First-principles data

- Bi6 Ca5 Sn2 [Pbam]: r2SCAN+rVV10 electrons per atom (filled shells, Sn 5s) 1.5, band centre from the Fermi level (filled shells, Sn 5s) -7.91 eV, electrons per atom (filled shells, Sn 5p) 2.7, electrons per atom (filled shells, Bi 6s) 1.8, band centre from the Fermi level (filled shells, Bi 6s) -11.01 eV, electrons per atom (filled shells, Bi 6p) 4.1